Cs4AuCuAs2 in C2/m, monoclinic by PBEsol → mh* (harmonic average over directions) 0.863 m0, Voigt–Reuss–Hill shear modulus 5.85 GPa, Hill Young's modulus EH 15.85 GPa, ν_VRH 0.354, longitudinal sound velocity vl (polycrystalline) 2.123 km s⁻¹